* 2H-molybdenum disulfide [P6_3/mmc], O_i: r²SCAN+rVV10 with HSE06 band edges (remark: a further charge may be stable; a lower state may be missing) only stable charge 0.00 e
* zinc-blende gallium antimonide, Ni_i: r²SCAN+rVV10 with HSE06 band edges (remark: a lower state may be missing; a further charge may be stable) only stable charge 0.00 e